{"formula": "a-InGaZnO4 (cooling rate 3 K/ps)", "case": "Ga atom (bonded to 5 O; 2.74 Å from the defect) at an O vacancy holding one H (charge +1; as H on metal; the missing O was bonded to 3 In and 1 Zn; nearest metals In at 2.1 Å, In at 2.1 Å, In at 2.5 Å, Zn at 2.7 Å and Ga at 3.1 Å)", "xc": "HSE06 on r2SCAN geometries", "remark": "such values missed their lab check; a learned potential made the glass", "⁷¹Ga quadrupolar coupling constant C_Q [MHz]": 21.4}